Calculations on C12H8AgN5O3 in C2, monoclinic (at 4 GPa) with HSE06+D3(BJ) (remark: doubtful) yield a hole eff. mass (directional harmonic avg.) of 3.975 m_e.
Calculations on LiNbIrIn in F-43m, cubic with MVS yield a hole eff. mass (directional harmonic avg.) of 0.265 m_e.
With GGA-PBEsol, we obtain for BaMgBiF in P4/nmm, tetragonal (remark: doubtful) a hole eff. mass (directional harmonic avg.) of 0.330 m_e.
With r²SCAN, we obtain for GeIn2Te4 in I-4, tetragonal a hole eff. mass (directional harmonic avg.) of 0.600 m_e.